Formula  System  Method  Remark  Result
reaction Ru(CH2CHCHCH2)(PhEt)* → Ru(CH2CHCHCH)(PhEt)* + H* on Ru(10-15) precovered with 1.2 PhEt per nm²  1.69 nm² cell, PhEt: ethylbenzene  rev-vdW-DF2  this method missed its lab check on clean surfaces' barriers; an adsorbate's ring lies on the surface, and has nearly left its metal  forward activation barrier from the adsorbed reactant 0.42 eV
reaction Ni(EtCp)2* → Ni(EtCp)* + (EtCp)* on Al/Ni-terminated NiAl(110) precovered with 1.8 CH3CH(CH2)CH3 per nm²  surface cell area 1.64 nm²  optB88-vdW//rev-vdW-DF2  the same calculation in rev-vdW-DF2 missed its lab check on clean surfaces' barriers; DFT didn't follow the whole path  forward activation barrier from the adsorbed reactant 0.85 eV; saddle-point energy with respect to the gaseous reactant -0.61 eV